HSE06@PBE run on rhombohedral Li2TaSbO6 (R3, #146), [0001], [11-20] shear strain component = +1.5% finished: calculated electronic band gap = 4.91 eV